Task: estimate the r2SCAN result for an O atom (neighbours Zn at 1.89 Å (which has 3 O), In at 2.04 Å (6 O), In at 2.13 Å (5 O); 3.41 Å from the defect) at an O vacancy holding one H (charge 0; as H on metal; the missing O was bonded to 1 In, 1 Ga and 1 Zn; nearest metals In at 1.9 Å, Zn at 2.0 Å, Ga at 2.3 Å, In at 2.8 Å and In at 3.5 Å) in non-crystalline InGaZnO4 (remark: not checked against measurements; a learned potential made the glass; it may ionize in a larger cell; this form is never the stable one in HSE06).
Answer: isotropic ¹⁷O hyperfine coupling -60.5 MHz, principal ¹⁷O hyperfine value (smallest in size) -52.7 MHz, principal ¹⁷O hyperfine value (middle in size) -53.2 MHz and principal ¹⁷O hyperfine value (largest in size) -75.6 MHz

Q: What does r2SCAN give for the Cu adatom on the Al-terminated (11-1) surface of C2/m CuAl (lowest-energy (1×1) reconstruction found, cell with β = 125°) (remark: not checked against measurements; its lowest form is Cu on Al's site plus Al adatom; a lower form of the defect may exist; this form of the face wouldn't be stable in equilibrium; the path runs obliquely to this direction)?
A: The Vineyard attempt frequency (along [1-10]) is 55 THz and the magnitude of the saddle's imaginary frequency (along [1-10]) is 2.1 THz.

Q: What does HSE06 give for a Si dangling bond (backed by two Ge and one O) with B in place of the Si near the interface of HfO2/SiO2 on Si0.75Ge0.25(001) strained to Si (0.4 Å into the Si0.75Ge0.25 from interface 4, the lower (001) face of Si0.75Ge0.25 against SiO2) (remark: one site in one model; shallow levels aren't counted)?
A: The stable charge across the gap of Si0.75Ge0.25 is 0.00 e.

Task: estimate the transition-state theory on rev-vdW-DF2//r²SCAN+rVV10 result for the reaction Hf(OtBu)4 → C16H35HfO4* + H* (by C-H scission; Hf(OtBu)4 = tetrakis(tert-butoxo)hafnium) at a full inhibitor layer of bis(dimethylamino)dimethylsilane (bound by SiMe2(NMe2)2 → SiC4H12N* + C2H6N*; 1.3 per nm²), less one molecule per cell, on W(110) (clean surface) (at a gas pressure of 10 Pa, in a 1.48 nm² simulation cell) (remark: not checked against measurements; crowded by its periodic images; with estimated vibrations).
Answer: Arrhenius activation energy of the reaction from the adsorbed state (250 °C) 0.67 eV and log10 of the rate constant of the reaction from the adsorbed state in s⁻¹ (250 °C) 6.6

Task: estimate the HSE06 result for Zn on the Si site (ZnSi) in alpha-quartz SiO2 (P3221, #154) (spin-polarized, total moment 1 μB at charge state -1 and 0 μB at charge state -2) (remark: such barriers missed their lab check, and real ones can be far lower).
Answer: Marcus capture barrier (hole capture at charge -2) 1.69 eV

Q: What does rev-vdW-DF2 give for inward diffusion of C at the Ru/Si-terminated CsCl-type RuSi(110) surface (1.4 C atoms/nm², from its most stable site on the surface to that up to 2.15 Å deep) (remark: not checked against measurements)?
A: The overall barrier (without zero-point energy) is 1.03 eV, the zero-point correction to the barrier is -0.03 eV and the rate prefactor (300 °C) is 7.2e+12 s⁻¹.

Q: What does LAK on r²SCAN geometries give for an O atom (bonded to 3 In and 1 Zn at 2.02 to 2.30 Å) in amorphous mixed oxide of indium, gallium and zinc in the atomic proportions 3:2:1 (sample 1, generated by quenching, no defect introduced) (remark: such values missed their lab check; a learned potential made the glass; the sign means little, as η is near 1)?
A: The quadrupole coupling C_Q of ¹⁷O is -2.02 MHz.

Q: What does r2SCAN give for the 90° partial dislocation of Shockley type in ZnTe (F-43m, #216) (b = 1/6⟨112⟩, ξ ∥ ⟨110⟩, (111) glide plane, most favourable core geometry identified, periodic array of dipoles with cores spaced 20 Å) (remark: not checked against measurements; the cell has little or no gap, so it may not be converged)?
A: The smallest bond angle (at the Zn core) is 86 degrees and the largest bond angle (at the Zn core) is 138 degrees.

Task: estimate the r²SCAN+rVV10 result for wurtzite GaN with 25% Ca and 12.5% Ta on the cation sublattice (relaxed lattice parameters and positions (zero stress), one Ga30Ca12Ta6N48 SQS, no configurational averaging) (remark: not checked against measurements).
Answer: lattice constant a 3.354 Å and lattice constant c 5.404 Å

Task: estimate the PBEsol (partly with r²SCAN force constants) + T-matrix and Boltzmann transport result for Mg on the C site (MgC) in 3C-SiC (F-43m, #216) (1E20 defects/cm3 of charge +4, Mg shifted off its lattice site (interstitial-like, adjacent vacancy), phonon scattering by carriers not included) (remark: the same calculation in r2SCAN missed its lab check on dopants that give free carriers; the defect's scattering is probably a little low; may not be converged in the phonon mesh; from a small supercell, whose images affect the defect strongly).
Answer: lattice thermal conductivity at 300 K (with only the defect's force-constant change) 166 W/(m K)

Task: estimate the r²SCAN + harmonic transition-state theory result for F hopping between interstitial positions in NbAl3 (I4/mmm, #139) (direction of maximum diffusivity, which lies in the (001) plane) (remark: not checked against measurements; a lower path may have been missed; the barrier differs much at the rougher settings that chose the path).
Answer: log10 of the diffusivity in m²/s (100 °C) -12.3, log10 of the diffusivity in m²/s (400 °C) -9.8, log10 of the diffusivity in m²/s (800 °C) -8.6, activation energy of diffusion (Arrhenius slope at 400 °C) 0.43 eV and log10 of the diffusion prefactor D0 in m²/s (400 °C) -6.6

Q: What does ωB97M-V/SMD//B3LYP-D4 with 12 explicit outer waters give for the aqueous equilibrium [Al(H2O)6]³⁺ + C3H6NO3⁻ ⇌ [Al(C3H6NO3)(H2O)4]²⁺ + 2 H2O (ligand, in any protonation state: L-serinate) (remark: this method missed its lab check; the method's mean absolute error on like measurements is 1.8 log units)?
A: The log10 of the binding constant at 25 °C is 6.8 and the standard Gibbs energy of reaction at 25 °C is -38.6 kJ/mol.

Task: estimate the r2SCAN result for Cu dissolved interstitially in a-SiCN:H with 21% H (q = 0 e, averaged over the simulation cells) (remark: the glass is a bond-switching model; charge or spin leaves the guest in some cells).
Answer: Bader charge of Cu (at the transition state of migration) 0.58 e, net spin moment (at the transition state of migration) 1 μB, distance from Cu to its nearest atom (at the transition state of migration) 1.83 Å and strain energy of the glass (at the transition state of migration) -0.19 eV

Task: estimate the ωB97M-V/SMD//B3LYP-D4 with no outer waters result for [MoO3(C2H3O2)(C2H4O2)]⁻ in aqueous solution (distorted octahedral, singlet, ligand bound by 3 carboxyl O, protonated at carboxyl O; ligand, in any protonation state: acetate).
Answer: HOMO energy -10.368 eV, LUMO energy (may be a diffuse state) 0.559 eV, continuum solvation energy -279.5 kJ/mol and dipole moment (about the center of mass) 11.58 D

Task: estimate the r²SCAN-D4//ωB97X-D3(BJ) result for gaseous CoCl2(PH3) (name: dichloro(phosphine)cobalt) (remark: not checked against measurements).
Answer: vertical ionization energy 8.76 eV, vertical electron affinity 1.99 eV, adiabatic electron affinity 2.29 eV and anion vertical detachment energy 2.55 eV

Task: estimate the RPBE//rev-vdW-DF2 result for the reaction Ru(dmbd)(CO)3* → Ru(dmbd)(CO)2* + CO* on Ru(10-15) (dmbd: 2,3-dimethylbutadiene) (remark: it probably has a faster way to split).
Answer: activation barrier from the adsorbed reactant 0.61 eV and energy of the transition state relative to the gas-phase reactant -0.77 eV

Task: estimate the ωB97M-V/SMD//B3LYP-D4 result for W–O bond cleavage in WO2(OH)-OWO2OH (a cluster model of WO3) by NH3 in aqueous solution (3 additional explicit waters, etchant concentration 1 mol/L, via initial coordination of the entering group to the metal) (remark: this method missed its lab check; the metal has fewer neighbors than in many solids, so may react far more easily than its film; the metal may hold too few waters; ωB97M-V's barriers on metals are below measured ones; forms with a further bridge, which can be much lower, were left out).
Answer: Gibbs energy barrier at 25 °C (largest rise from the reactants or any minimum reached first) 69.6 kJ/mol and log10 of the Eyring rate per bond in s⁻¹ (25 °C, 1 mol/L of etchant) 0.6

Task: estimate the r²SCAN+rVV10 result for the reaction Si-H* + Si(nPr)(OMe)3 → Si-OMe* + SiH(nPr)(OMe)2 (Si(nPr)(OMe)3 = trimethoxy(propyl)silane) on H/Si(100)-(2×1) at one H per dimer atom (surface cell area 1.18 nm²) (remark: this method missed its lab check on barriers).
Answer: activation barrier (from the adsorbed state) 1.24 eV and transition-state energy (relative to the separated reactants) 0.76 eV

Task: estimate the ωB97M-V/SMD//B3LYP-D4 with 12 explicit outer waters result for the aqueous equilibrium [Bi(C3H4N2)(H2O)7]³⁺ ⇌ [Bi(C3H4N2)(OH)(H2O)5]²⁺ + H2O + H⁺ (ligand, in any protonation state: imidazole) (remark: this method missed its lab check; the method's mean absolute error on like measurements is 1.6 log units).
Answer: pKa at 25 °C 2.0 and standard Gibbs energy of reaction at 25 °C 11.3 kJ/mol

Task: estimate the HSE06 on r²SCAN geometries result for an O atom (neighbours Zn at 1.98 Å (which has 3 O), Zn at 2.06 Å (4 O), In at 2.16 Å (5 O), Zn at 2.21 Å (4 O); 1.69 Å from the defect) at an O vacancy (charge +1; the missing O was bonded to 1 In and 3 Zn; nearest metals Zn at 1.6 Å, In at 2.1 Å, Zn at 2.1 Å, Zn at 2.5 Å and Zn at 3.1 Å) in a-InZnO (In:Zn = 1:3) (remark: not checked against measurements; a learned potential made the glass; it may ionize in a larger cell; this form is never the stable one in HSE06).
Answer: isotropic ¹⁷O hyperfine coupling -75.4 MHz, principal ¹⁷O hyperfine value (smallest in size) -65.2 MHz, principal ¹⁷O hyperfine value (middle in size) -65.7 MHz and principal ¹⁷O hyperfine value (largest in size) -95.3 MHz

Q: What does r²SCAN+rVV10 on rescaled rev-vdW-DF2 geometries give for substitutional Cu at the Si site 4.4 Å below the Co/Si-terminated CoSi(100) surface (remark: the same calculation in rev-vdW-DF2 missed its lab check on pure metals; the slab may have a lower magnetic state; the clean slab may be magnetic)?
A: The substitution energy (Cu taken from solid Cu, Si returned to solid Si) is 1.77 eV.

Q: What does r²SCAN-D4//ωB97X-D3(BJ) give for the gas-phase ion-pair formation e⁻ + SnMe(OH)2 → Sn(OH)2⁻ + CH3⁺ + e⁻ (remark: not checked against measurements)?
A: The thermochemical threshold energy at 0 K is 10.29 eV.

Q: What does r2SCAN give for V_O near the m-HfO2(001)/a-SiO2 interface (0.8 Å into the monoclinic HfO2 from interface 2, at a site bonded to 2 Hf, Fermi level at the VBM of monoclinic HfO2, against O2 molecules) (remark: one site in one model; not checked against measurements)?
A: The formation energy (charge +2) is 0.34 eV, the formation energy (charge +1) is 3.19 eV, the formation energy (charge 0) is 6.66 eV and the formation energy (charge -1) is 11.23 eV.

Q: What does r²SCAN on r²SCAN+rVV10 geometries give for the reaction B-O + NH3 → B-NH2 + H-O of one molecule with one B-O bond in BPSG (Si28B6P4O75 model, Si:B:P = 14:3:2) (for one 1.37 Å B–O bond chosen for a low-energy transition state, attacked B bonded to 3 O, leaving O bonded to 1 B and 1 Si with a bond angle of 144°) (remark: not checked against measurements; the glass is a bond-switching model)?
A: The energy of the molecule beside the bond before it reacts (relative to the free gas and the empty glass) is -0.26 eV.

Q: What does r²SCAN on rescaled RPBE geometries give for B hopping between interstitial positions in Co (P63/mmc, #194) (FM) (remark: the same calculation in RPBE missed its lab check on diffusivities; this functional tends to overestimate metals' moments)?
A: The migration barrier for diffusion in three dimensions (without zero-point energy) is 1.43 eV and the migration barrier for diffusion in three dimensions (with zero-point energy from RPBE) is 1.40 eV.

Task: estimate the r²SCAN-D4/SMD//B3LYP-D4 result for the aqueous cleavage of the Si-O bond of Si(CH3)3-OSiH3 (a cluster model of a low-k organosilicate) by F⁻ with NH4⁺ (3 further explicit waters, etchant at 1 mol/L, its parts already together, associative path) (remark: this method missed its lab check).
Answer: Gibbs energy of the reactant complex relative to the separated reactants (25 °C) 30.2 kJ/mol, Gibbs energy of the first transition state relative to the separated reactants (Si-F forms, 25 °C) 84.0 kJ/mol, Gibbs energy of the intermediate relative to the separated reactants (adduct, 25 °C) 76.6 kJ/mol, Gibbs energy of the second transition state relative to the separated reactants (Si-O breaks, 25 °C) 75.7 kJ/mol and Gibbs energy of the product complex relative to the separated reactants (25 °C) 40.3 kJ/mol

Q: What does B2GP-PLYP-D3(BJ)//ωB97X-D3(BJ) give for the gas-phase dissociative ionization e⁻ + GaMe2(StBu) → GaMe(StBu)⁺ + CH3 + 2 e⁻ (remark: not checked against measurements)?
A: The thermochemical threshold energy at 0 K is 9.13 eV.

Q: What does r²SCAN+rVV10 give for (La, Na) co-doped Ruddlesden-Popper Sr3Ti2O7 (1 La and 1 Na on Sr sites per 2 formula units) (lowest-energy configuration found, zero stress, space group P1) (remark: not checked against measurements)?
A: The share of O in the valence band edge is 0.97 and the share of Ti in the conduction band edge is 0.95.

Task: estimate the r2SCAN result for an O atom (bonded to 3 In at 2.08 to 2.13 Å) in amorphous mixed oxide of indium, gallium and zinc in the atomic proportions 4:1:1 (sample 3, generated by quenching, no defect introduced) (remark: such values missed their lab check; a learned potential made the glass).
Answer: quadrupole coupling C_Q of ¹⁷O 5.40 MHz and field-gradient asymmetry η 0.61

Task: estimate the r2SCAN result for an O atom (bonded to 2 In and 2 Zn; 2.92 Å from the defect) at interstitial H (charge -1; as a hydroxyl; nearest metals Zn at 2.3 Å, Zn at 2.3 Å, Zn at 2.5 Å, In at 2.6 Å and Ga at 2.7 Å) in amorphous In-Ga-Zn oxide (In:Ga:Zn = 5:1:6) (remark: such values missed their lab check; a learned potential made the glass; it may ionize in a larger cell; metals trap two of the electrons, and in HSE06 such forms are almost never as stable as charge +1; includes a lasting rearrangement of the glass; the sign means little, as η is near 1).
Answer: quadrupole coupling C_Q of ¹⁷O 4.17 MHz and field-gradient asymmetry η 0.97

Task: estimate the optB88-vdW//rev-vdW-DF2 result for the dissociation of adsorbed SiH2Cl2 into adsorbed SiH2Cl and Cl on the Si-terminated C54-TiSi2(111) surface precovered with 3.7 N(CH3)2/nm² (supercell area of 1.36 nm²) (remark: the same calculation in rev-vdW-DF2 missed its lab check on clean surfaces' barriers; the layer rearranges into a higher form than its reference, and a lower one may exist; it binds differently on the clean surface; the clean surface's value is doubtful).
Answer: energy of the transition state less that on the clean surface, both relative to the gas 0.83 eV

Q: What does r2SCAN give for Li on In's site in bixbyite In2O3 (Ia-3) (on the In site with 6 O neighbours at a mean 2.19 Å, net spin 1 μB at charge +1 and 0 μB at charge 0) (remark: the same atoms are lower as another defect; from an extrapolated curve; such barriers missed their lab check, and real ones can be far lower)?
A: The Marcus capture barrier (electron capture at charge +1) is 0.00 eV.